DFT results

Ge$_9$Si$_7$ in P3m1, As$_{\mathrm{Ge}}$ defect (site 6 of 9), 1 in 27 by optB88-vdW => calculated gap between filled and empty levels 0.000 eV
thortveitite (scandium disilicate) in C2/m, In$_{\mathrm{Si}}$ defect, 1 in 8 by r2SCAN+D3(BJ) (remark: doubtful: it includes the strain energy of another functional's geometry) => substitution energy 7.26 eV
CaBiO2I in I4mm, In substituting for Ca, 1 in 5 by DFT (PBEsol) => substitution energy 4.36 eV
Ba2Pd6AuB in R-3m, Pt substituting for Pd, 1 in 24 by DFT (r2SCAN) => density of states within about 0.4 eV of the Fermi level 0.245 states/eV per atom